Crystal & Symmetry & System & Functional & Result & observed \\
\hline
AsSeBr & #11 & - & rVV10 & bulk modulus 26 GPa & - \\
intermetallic Ag$_2$In$_3$ & #164 & - & rev-vdW-DF2 & volume per atom 23.8 Å^3/atom & - \\
intermetallic BaPt$_3$Cu$_2$ & #191 & - & HSEsol & computed band gap 0.00 eV & - \\
BiSbSeTe$_2$ & #10 & - & r²SCAN+D3(BJ) & E$_f$ -0.27 eV/atom & - \\
Rb$_4$H$_2$O$_2$BrCl & #6 & - & PBEsol & static relative permittivity 7.0 & - \\
Cs2TlCl3 & Immm & +1.5% biaxial strain in the (001) plane, other dimensions held & r2SCAN & elastic strain energy 1.933 meV atom⁻¹; mean in-plane stress σ$_∥$ (positive = tensile) 0.504 GPa & - \\
potassium bismuth telluride (KBiTe$_2$) & #160 & - & PET-MAD-S 1.6 (machine-learned potential) & volume per atom 37.4 Å^3/atom & - \\
Lu$_2$S$_2$Se & #71 & - & PBEsol & static relative permittivity 15.4 & - \\
calcium magnesium palladium oxide (CaMgPd$_2$O$_6$) & #38 & - & PBEsol+DMFT & computed band gap 2.15 eV & - \\
TiMoGeC$_3$ & #156 & biaxial ε$_∥$ = -0.8%, (0001) plane & PBEsol & volume per atom 12.4 Å^3/atom & - \\
InGa$_3$Ge$_4$O$_{14}$ & #166 & - & PBEsol & Voigt–Reuss–Hill shear modulus 68.63 GPa; Hill Young's modulus E$_H$ 186.3 GPa; highest phonon frequency at q = 0 for the cell used in the calculation 870.1 cm-1; Poisson's ratio ν$_H$ in the Hill approximation 0.357; polycrystalline longitudinal sound velocity 6.942 km s⁻¹; transverse acoustic velocity v$_T$ in polycrystalline form 3.272 km s⁻¹ & - \\
silver cadmium indium selenide (AgCd$_2$InSe$_4$) & #8 & - & PET-OMat-S (machine-learned potential) & volume per atom 29.5 Å^3/atom & - \\
magnesium mercury selenide (MgHgSe$_2$) & #12 & - & HSE06 & computed minimum direct band gap 2.107 eV & - \\
intermetallic NiCu$_5$Sn$_2$ & #38 & at the lattice parameters of AgCu$_5$Sn$_2$ & HSE06 & computed band gap 0.00 eV & - \\
geikielite (MgTiO3) & R-3 & -3.6% uniaxial strain along [1-100] & r2SCAN & elastic strain energy 11.66 meV atom⁻¹; applied uniaxial stress (σ > 0 for tension) -10.17 GPa & - \\
intermetallic ZrPd$_3$Au$_2$ & #65 & biaxial ε$_∥$ = +2%, (001) plane & OFR2 & computed band gap 0.00 eV & - \\
rhombohedral molybdenum disulfide & - & +2% [1-100] uniaxial strain & PBE0 & computed band gap 2.09 eV & - \\
RuSi & P21/c & - & PBEsol & electron-phonon coupling strength λ 0.419; electron MFP at 300 K 4.035 nm & - \\
AlGeP & #156 & at the lattice parameters of AlSiP & r2SCAN & computed minimum direct band gap 1.619 eV & - \\
chalcopyrite zinc silicon nitride & - & at 15 GPa & HSE06+BSE & real part of the complex refractive index at 589 nm with excitonic effects 2.240 & ZnSiN2 (Pna21): refractive index = 2.179 (film, at 676.4 nm, in the basal plane, TE min guided mode, assumed to be n_x) \\
Al$_2$BPAs$_2$ & #156 & biaxial ε$_∥$ = +1%, (0001) plane & LDA & elastic strain energy 1.969 meV atom⁻¹; mean in-plane stress σ$_∥$ (positive = tensile) 1.682 GPa & - \\
wolframite-type indium tantalate & - & biaxial ε$_∥$ = +0.5%, (001) plane & PBEsol & elastic strain energy 0.534 meV atom⁻¹; mean in-plane stress σ$_∥$ (positive = tensile) 1.408 GPa & - \\
calcium gallium hydride (CaGaH$_5$) & #4 & - & r2SCAN & volume per atom 10.6 Å^3/atom & - \\
intermetallic TiNb & #227 & - & BEEF-vdW & electronic density of states near the Fermi level (within about 0.2 eV) 2.041 states/eV per atom; mean magnitude of the group velocity on the Fermi surface 3.186 10⁵ m/s & - \\